DFT results

compound & symmetry & case & theory & remark & nearest-neighbor F-As distance (charge state +1) [Å] & nearest-neighbor F-Te distance (charge state -1) [Å] \\
\hline
alpha-As$_{2}$Te$_{3}$ & C2/m, monoclinic & F in an interstitial position (F$_{\mathrm{i}}$) & HSE06 & this charge state isn't settled & 1.83 & 2.56 \\